Within RPBE + a Boltzmann size-effect model, MoNi3 (space group Pmmn, No. 59) (averaged over orientations, grain-boundary-free, specularity parameter 0, a shorter than b) (remark: not checked against measurements; its bulk resistivity comes from a calculation that missed its lab check) is found to have a 295 K resistivity of a square nanowire, 5 nm × 5 nm cross-section of 85.7 μΩ·cm, a 295 K resistivity of a square nanowire, 10 nm × 10 nm cross-section of 62.7 μΩ·cm, a 295 K resistivity of a square nanowire, 20 nm × 20 nm cross-section of 51.5 μΩ·cm and a 295 K resistivity of a square nanowire, 50 nm × 50 nm cross-section of 45.2 μΩ·cm.
YPd (space group Cmcm, No. 63) (monocrystalline with (111) top facet, current flow in the plane of that facet and normal to [1-10], zero surface specularity) was studied in r2SCAN + a Boltzmann size-effect model (remark: not checked against measurements; its bulk resistivity comes from a calculation that missed its lab check), where its 295 K resistivity of a square nanowire, 5 nm × 5 nm cross-section equals 34.6 μΩ·cm, its 295 K resistivity of a square nanowire, 10 nm × 10 nm cross-section equals 23.8 μΩ·cm and its 295 K resistivity of a square nanowire, 20 nm × 20 nm cross-section equals 18.2 μΩ·cm.
CsCl-type RuGa (monocrystalline with (001) top facet, current flow in the plane of that facet and normal to [100], zero surface specularity) was studied in r2SCAN + a Boltzmann size-effect model (remark: not checked against measurements; its bulk resistivity comes from a calculation that missed its lab check), where its 295 K resistivity of a square nanowire, 5 nm × 5 nm cross-section equals 19.6 μΩ·cm, its 295 K resistivity of a square nanowire, 10 nm × 10 nm cross-section equals 14.8 μΩ·cm and its 295 K resistivity of a square nanowire, 20 nm × 20 nm cross-section equals 12.4 μΩ·cm.
CrB-type VB (space group Cmcm) ((001) top surface, current in that plane and perpendicular to [100], single crystal with fully diffuse surfaces) was studied in r2SCAN + a Boltzmann size-effect model (remark: not checked against measurements; its bulk resistivity comes from a calculation that missed its lab check), where its 295 K resistivity of a square nanowire, 5 nm × 5 nm cross-section equals 29.7 μΩ·cm, its 295 K resistivity of a square nanowire, 10 nm × 10 nm cross-section equals 19.2 μΩ·cm and its 295 K resistivity of a square nanowire, 20 nm × 20 nm cross-section equals 13.8 μΩ·cm.
hexagonal niobium diboride ((10-11) surface orientation, [-12-10] transport direction, no grain boundaries, purely diffuse surface scattering) was studied in r2SCAN + a Boltzmann size-effect model (remark: not checked against measurements; its bulk resistivity comes from a calculation that missed its lab check), where its 295 K resistivity of a square nanowire, 5 nm × 5 nm cross-section equals 22.0 μΩ·cm, its 295 K resistivity of a square nanowire, 10 nm × 10 nm cross-section equals 15.8 μΩ·cm and its 295 K resistivity of a square nanowire, 20 nm × 20 nm cross-section equals 12.7 μΩ·cm.
Within r2SCAN + a Boltzmann size-effect model, dihafnium silicide (space group I4/mcm, No. 140) (monocrystalline with (111) top facet, current flow in the plane of that facet and normal to [10-1], zero surface specularity) (remark: not checked against measurements; its bulk resistivity comes from a calculation that missed its lab check) is found to have a 295 K resistivity of a square nanowire, 5 nm × 5 nm cross-section of 96.6 μΩ·cm, a 295 K resistivity of a square nanowire, 10 nm × 10 nm cross-section of 63.2 μΩ·cm and a 295 K resistivity of a square nanowire, 20 nm × 20 nm cross-section of 46.2 μΩ·cm.
Within PBEsol + a Boltzmann size-effect model, Cd3In (space group Pm-3m) ((110) top surface, current in that plane and perpendicular to [001], single crystal with fully diffuse surfaces) (remark: not checked against measurements; its bulk resistivity comes from a calculation that missed its lab check; the lattice has imaginary phonons at 295 K in one or more functionals) is found to have a 295 K resistivity of a square nanowire, 5 nm × 5 nm cross-section of 23.8 μΩ·cm, a 295 K resistivity of a square nanowire, 10 nm × 10 nm cross-section of 15.7 μΩ·cm and a 295 K resistivity of a square nanowire, 20 nm × 20 nm cross-section of 11.6 μΩ·cm.
Within PBEsol + a Boltzmann size-effect model, MoPt2 (space group Immm) ((011) top surface, current in that plane and perpendicular to [100], single crystal with fully diffuse surfaces) (remark: not checked against measurements; its bulk resistivity comes from a calculation that missed its lab check; the lattice has imaginary phonons at 295 K in one or more functionals) is found to have a 295 K resistivity of a square nanowire, 5 nm × 5 nm cross-section of 54.9 μΩ·cm, a 295 K resistivity of a square nanowire, 10 nm × 10 nm cross-section of 38.9 μΩ·cm and a 295 K resistivity of a square nanowire, 20 nm × 20 nm cross-section of 30.9 μΩ·cm.
Within r2SCAN + a Boltzmann size-effect model, CrB-type calcium monosilicide (orientation-averaged, single crystal, diffuse surface scattering (p = 0)) (remark: not checked against measurements; its bulk resistivity comes from a calculation that missed its lab check) is found to have a 295 K resistivity of a square nanowire, 5 nm × 5 nm cross-section of 120 μΩ·cm, a 295 K resistivity of a square nanowire, 10 nm × 10 nm cross-section of 81.2 μΩ·cm, a 295 K resistivity of a square nanowire, 20 nm × 20 nm cross-section of 61.3 μΩ·cm and a 295 K resistivity of a square nanowire, 50 nm × 50 nm cross-section of 49.7 μΩ·cm.
hexagonal vanadium diboride ((10-10) surface orientation, [-12-10] transport direction, no grain boundaries, purely diffuse surface scattering) was studied in r2SCAN + a Boltzmann size-effect model (remark: not checked against measurements; its bulk resistivity comes from a calculation that missed its lab check), where its 295 K resistivity of a square nanowire, 5 nm × 5 nm cross-section equals 26.4 μΩ·cm, its 295 K resistivity of a square nanowire, 10 nm × 10 nm cross-section equals 17.4 μΩ·cm and its 295 K resistivity of a square nanowire, 20 nm × 20 nm cross-section equals 12.9 μΩ·cm.
Within r2SCAN + a Boltzmann size-effect model, SrCu2Ga (space group R-3m, No. 166) ((0001) surface orientation, [11-20] transport direction, no grain boundaries, purely diffuse surface scattering) (remark: not checked against measurements; its bulk resistivity comes from a calculation that missed its lab check) is found to have a 295 K resistivity of a square nanowire, 5 nm × 5 nm cross-section of 24.7 μΩ·cm, a 295 K resistivity of a square nanowire, 10 nm × 10 nm cross-section of 17.0 μΩ·cm and a 295 K resistivity of a square nanowire, 20 nm × 20 nm cross-section of 13.2 μΩ·cm.
Within r2SCAN + a Boltzmann size-effect model, D022 TaNi3 (monocrystalline with (100) top facet, current flow in the plane of that facet and normal to [010], zero surface specularity) (remark: not checked against measurements; its bulk resistivity comes from a calculation that missed its lab check) is found to have a 295 K resistivity of a square nanowire, 5 nm × 5 nm cross-section of 45.2 μΩ·cm, a 295 K resistivity of a square nanowire, 10 nm × 10 nm cross-section of 28.0 μΩ·cm and a 295 K resistivity of a square nanowire, 20 nm × 20 nm cross-section of 19.3 μΩ·cm.
full-Heusler LiRhGa2 (orientation-averaged, single crystal, diffuse surface scattering (p = 0)) was studied in RPBE + a Boltzmann size-effect model (remark: not checked against measurements; its bulk resistivity comes from a calculation that missed its lab check), where its 295 K resistivity of a square nanowire, 5 nm × 5 nm cross-section equals 36.8 μΩ·cm, its 295 K resistivity of a square nanowire, 10 nm × 10 nm cross-section equals 28.7 μΩ·cm, its 295 K resistivity of a square nanowire, 20 nm × 20 nm cross-section equals 24.8 μΩ·cm and its 295 K resistivity of a square nanowire, 50 nm × 50 nm cross-section equals 22.7 μΩ·cm.
Within r2SCAN+SOC + a Boltzmann size-effect model, cubic Laves phase Al2Lu (space group Fd-3m) (averaged over orientations, single crystal with fully diffuse surfaces) (remark: not checked against measurements; its bulk resistivity comes from a calculation that missed its lab check) is found to have a 295 K resistivity of a square nanowire, 5 nm × 5 nm cross-section of 50.4 μΩ·cm, a 295 K resistivity of a square nanowire, 10 nm × 10 nm cross-section of 35.5 μΩ·cm, a 295 K resistivity of a square nanowire, 20 nm × 20 nm cross-section of 27.9 μΩ·cm and a 295 K resistivity of a square nanowire, 50 nm × 50 nm cross-section of 23.6 μΩ·cm.
Ca2MgPd2 (space group Immm, No. 71) (monocrystalline with (100) top facet, current flow in the plane of that facet and normal to [010], zero surface specularity) was studied in r2SCAN + a Boltzmann size-effect model (remark: not checked against measurements; its bulk resistivity comes from a calculation that missed its lab check), where its 295 K resistivity of a square nanowire, 5 nm × 5 nm cross-section equals 31.1 μΩ·cm, its 295 K resistivity of a square nanowire, 10 nm × 10 nm cross-section equals 20.3 μΩ·cm and its 295 K resistivity of a square nanowire, 20 nm × 20 nm cross-section equals 14.5 μΩ·cm.
Within r2SCAN + a Boltzmann size-effect model, D022 VNi3 (space group I4/mmm, No. 139) (monocrystalline with (001) top facet, current flow in the plane of that facet and normal to [100], zero surface specularity) (remark: not checked against measurements; its bulk resistivity comes from a calculation that missed its lab check) is found to have a 295 K resistivity of a square nanowire, 5 nm × 5 nm cross-section of 33.6 μΩ·cm, a 295 K resistivity of a square nanowire, 10 nm × 10 nm cross-section of 24.2 μΩ·cm and a 295 K resistivity of a square nanowire, 20 nm × 20 nm cross-section of 19.0 μΩ·cm.
MnP-type palladium monosilicide (space group Pnma, No. 62) ((100) surface orientation, [010] transport direction, no grain boundaries, purely diffuse surface scattering) was studied in r2SCAN + a Boltzmann size-effect model (remark: not checked against measurements; its bulk resistivity comes from a calculation that missed its lab check), where its 295 K resistivity of a square nanowire, 5 nm × 5 nm cross-section equals 48.2 μΩ·cm, its 295 K resistivity of a square nanowire, 10 nm × 10 nm cross-section equals 32.5 μΩ·cm and its 295 K resistivity of a square nanowire, 20 nm × 20 nm cross-section equals 24.4 μΩ·cm.
Ni3Sn (space group Pmmn) ((110) top surface, current in that plane and perpendicular to [001], single crystal with fully diffuse surfaces, with the a axis shorter than b) was studied in r2SCAN + a Boltzmann size-effect model (remark: not checked against measurements; its bulk resistivity comes from a calculation that missed its lab check), where its 295 K resistivity of a square nanowire, 5 nm × 5 nm cross-section equals 31.6 μΩ·cm, its 295 K resistivity of a square nanowire, 10 nm × 10 nm cross-section equals 19.9 μΩ·cm and its 295 K resistivity of a square nanowire, 20 nm × 20 nm cross-section equals 13.9 μΩ·cm.
A15 Mo3Al (space group Pm-3n, No. 223) (monocrystalline with (110) top facet, current flow in the plane of that facet and normal to [001], zero surface specularity) was studied in r2SCAN + a Boltzmann size-effect model (remark: not checked against measurements; its bulk resistivity comes from a calculation that missed its lab check), where its 295 K resistivity of a square nanowire, 5 nm × 5 nm cross-section equals 47.4 μΩ·cm, its 295 K resistivity of a square nanowire, 10 nm × 10 nm cross-section equals 33.9 μΩ·cm and its 295 K resistivity of a square nanowire, 20 nm × 20 nm cross-section equals 27.2 μΩ·cm.
Within r2SCAN + a Boltzmann size-effect model, Heusler MgNi2Sn (monocrystalline with (001) top facet, current flow in the plane of that facet and normal to [110], zero surface specularity) (remark: not checked against measurements; its bulk resistivity comes from a calculation that missed its lab check) is found to have a 295 K resistivity of a square nanowire, 5 nm × 5 nm cross-section of 27.0 μΩ·cm, a 295 K resistivity of a square nanowire, 10 nm × 10 nm cross-section of 18.0 μΩ·cm and a 295 K resistivity of a square nanowire, 20 nm × 20 nm cross-section of 13.3 μΩ·cm.
Within r2SCAN + a Boltzmann size-effect model, LaOs2Si2 (space group I4/mmm, No. 139) (monocrystalline with (101) top facet, current flow in the plane of that facet and normal to [010], zero surface specularity) (remark: not checked against measurements; its bulk resistivity comes from a calculation that missed its lab check) is found to have a 295 K resistivity of a square nanowire, 5 nm × 5 nm cross-section of 30.7 μΩ·cm, a 295 K resistivity of a square nanowire, 10 nm × 10 nm cross-section of 22.4 μΩ·cm and a 295 K resistivity of a square nanowire, 20 nm × 20 nm cross-section of 18.0 μΩ·cm.
β1-PdZn (orientation-averaged, single crystal, diffuse surface scattering (p = 0)) was studied in r2SCAN+SOC + a Boltzmann size-effect model (remark: not checked against measurements; its bulk resistivity comes from a calculation that missed its lab check), where its 295 K resistivity of a square nanowire, 5 nm × 5 nm cross-section equals 28.8 μΩ·cm, its 295 K resistivity of a square nanowire, 10 nm × 10 nm cross-section equals 16.5 μΩ·cm, its 295 K resistivity of a square nanowire, 20 nm × 20 nm cross-section equals 10.3 μΩ·cm and its 295 K resistivity of a square nanowire, 50 nm × 50 nm cross-section equals 6.51 μΩ·cm.
Within PBEsol + a Boltzmann size-effect model, L21 Rh2CuSn (orientation-averaged, single crystal, diffuse surface scattering (p = 0)) (remark: not checked against measurements; its bulk resistivity comes from a calculation that missed its lab check) is found to have a 295 K resistivity of a square nanowire, 5 nm × 5 nm cross-section of 31.5 μΩ·cm, a 295 K resistivity of a square nanowire, 10 nm × 10 nm cross-section of 18.4 μΩ·cm, a 295 K resistivity of a square nanowire, 20 nm × 20 nm cross-section of 11.7 μΩ·cm and a 295 K resistivity of a square nanowire, 50 nm × 50 nm cross-section of 7.46 μΩ·cm.
Au3Cd (space group Pm-3m) (averaged over orientations, single crystal with fully diffuse surfaces) was studied in r2SCAN+SOC + a Boltzmann size-effect model (remark: not checked against measurements; its bulk resistivity comes from a calculation that missed its lab check), where its 295 K resistivity of a square nanowire, 5 nm × 5 nm cross-section equals 25.4 μΩ·cm, its 295 K resistivity of a square nanowire, 10 nm × 10 nm cross-section equals 16.4 μΩ·cm, its 295 K resistivity of a square nanowire, 20 nm × 20 nm cross-section equals 11.8 μΩ·cm and its 295 K resistivity of a square nanowire, 50 nm × 50 nm cross-section equals 9.18 μΩ·cm.
Within r2SCAN + a Boltzmann size-effect model, MoPt (space group Pmma) ((010) top surface, current along [100], single crystal with fully diffuse surfaces) (remark: not checked against measurements; its bulk resistivity comes from a calculation that missed its lab check) is found to have a 295 K resistivity of a square nanowire, 5 nm × 5 nm cross-section of 26.8 μΩ·cm, a 295 K resistivity of a square nanowire, 10 nm × 10 nm cross-section of 21.5 μΩ·cm and a 295 K resistivity of a square nanowire, 20 nm × 20 nm cross-section of 18.7 μΩ·cm.
Within r2SCAN + a Boltzmann size-effect model, Re2C (space group P6_3/mmc, No. 194) ((10-11) surface orientation, [-12-10] transport direction, no grain boundaries, purely diffuse surface scattering) (remark: not checked against measurements; its bulk resistivity comes from a calculation that missed its lab check) is found to have a 295 K resistivity of a square nanowire, 5 nm × 5 nm cross-section of 42.4 μΩ·cm, a 295 K resistivity of a square nanowire, 10 nm × 10 nm cross-section of 26.5 μΩ·cm and a 295 K resistivity of a square nanowire, 20 nm × 20 nm cross-section of 18.5 μΩ·cm.
Within PBEsol + a Boltzmann size-effect model, NiAs-type NiBi (space group P63/mmc) (averaged over orientations, single crystal with fully diffuse surfaces) (remark: not checked against measurements; its bulk resistivity comes from a calculation that missed its lab check) is found to have a 295 K resistivity of a square nanowire, 5 nm × 5 nm cross-section of 27.7 μΩ·cm, a 295 K resistivity of a square nanowire, 10 nm × 10 nm cross-section of 18.6 μΩ·cm, a 295 K resistivity of a square nanowire, 20 nm × 20 nm cross-section of 13.9 μΩ·cm and a 295 K resistivity of a square nanowire, 50 nm × 50 nm cross-section of 11.2 μΩ·cm.
Within r2SCAN + a Boltzmann size-effect model, CaCu5-type SrCu5 (monocrystalline with (10-10) top facet, current flow in the plane of that facet and normal to [0001], zero surface specularity) (remark: not checked against measurements; its bulk resistivity comes from a calculation that missed its lab check) is found to have a 295 K resistivity of a square nanowire, 5 nm × 5 nm cross-section of 35.8 μΩ·cm, a 295 K resistivity of a square nanowire, 10 nm × 10 nm cross-section of 25.0 μΩ·cm and a 295 K resistivity of a square nanowire, 20 nm × 20 nm cross-section of 19.3 μΩ·cm.
Within r2SCAN + a Boltzmann size-effect model, Au2InGa2 (space group P6_3/mmc, No. 194) (monocrystalline with (0001) top facet, current flow in the plane of that facet and normal to [11-20], zero surface specularity) (remark: not checked against measurements; its bulk resistivity comes from a calculation that missed its lab check) is found to have a 295 K resistivity of a square nanowire, 5 nm × 5 nm cross-section of 29.1 μΩ·cm, a 295 K resistivity of a square nanowire, 10 nm × 10 nm cross-section of 19.2 μΩ·cm and a 295 K resistivity of a square nanowire, 20 nm × 20 nm cross-section of 14.2 μΩ·cm.
D019 MoRh3 (space group P63/mmc) ((11-20) top surface, current along [0001], single crystal with fully diffuse surfaces) was studied in r2SCAN + a Boltzmann size-effect model (remark: not checked against measurements; its bulk resistivity comes from a calculation that missed its lab check), where its 295 K resistivity of a square nanowire, 5 nm × 5 nm cross-section equals 30.0 μΩ·cm, its 295 K resistivity of a square nanowire, 10 nm × 10 nm cross-section equals 25.2 μΩ·cm and its 295 K resistivity of a square nanowire, 20 nm × 20 nm cross-section equals 22.4 μΩ·cm.
AuAl (space group P2_1/m, No. 11) (orientation-averaged, single crystal, diffuse surface scattering (p = 0)) was studied in RPBE + a Boltzmann size-effect model (remark: not checked against measurements; its bulk resistivity comes from a calculation that missed its lab check), where its 295 K resistivity of a square nanowire, 5 nm × 5 nm cross-section equals 44.7 μΩ·cm, its 295 K resistivity of a square nanowire, 10 nm × 10 nm cross-section equals 29.0 μΩ·cm, its 295 K resistivity of a square nanowire, 20 nm × 20 nm cross-section equals 21.1 μΩ·cm and its 295 K resistivity of a square nanowire, 50 nm × 50 nm cross-section equals 16.5 μΩ·cm.
nickel monosilicide (space group Pmmn, No. 59) (top surface (110), transport within that plane at right angles to [1-10], monocrystalline, completely diffuse boundary scattering, cell chosen with a < b) was studied in r2SCAN + a Boltzmann size-effect model (remark: not checked against measurements; its bulk resistivity comes from a calculation that missed its lab check), where its 295 K resistivity of a square nanowire, 5 nm × 5 nm cross-section equals 19.8 μΩ·cm, its 295 K resistivity of a square nanowire, 10 nm × 10 nm cross-section equals 13.6 μΩ·cm and its 295 K resistivity of a square nanowire, 20 nm × 20 nm cross-section equals 10.3 μΩ·cm.